formula; space group; functional; remark; avg. 1NN shell distance (Cd site) [Å]
SnCd6S3Te4; Imm2; GGA-PBEsol; doubtful: a label or description may not fit the structure that was computed; 2.677